First-principles data

r2SCAN+rVV10 run on otherwise H-saturated Si(001)(2×1) containing rebonded SB steps, reaction SiHCl3(g) → SiHCl2* + Cl* (dissociative adsorption) at two neighbouring rebonded atoms at a step's foot (bare Si and bare Si), A = 4.73 nm² per surface cell finished: Si-Si internuclear distance across the new bond in the optimized product structure = 2.34 angstrom, new Cl-Si bond length in the product = 2.08 angstrom